HSE06 run on AuNiIrBa [R3m, rhombohedral] finished: formation energy per atom = -0.11 eV/atom
HISS+SOC run on Ga₃RuCaLi [R3m, rhombohedral], +0.75% biaxial strain in the (0001) plane finished: calculated band-gap energy = 0.00 eV
LDA run on SnIn₂MgAs₄ [I4̄2m, tetragonal], +1.5% biaxial strain in the (001) plane finished: ΔE vs. the undeformed cell = 2.492 meV per atom, half-trace of the in-plane stress tensor (compression negative) = 0.988 GPa
SevenNet-l3i5+D3(BJ) (machine-learned potential) run on ordered Ba₀.₅Sr₀.₅La₂ZnO₅ [I422, tetragonal] finished: cell volume per atom = 15.0 Å^3/atom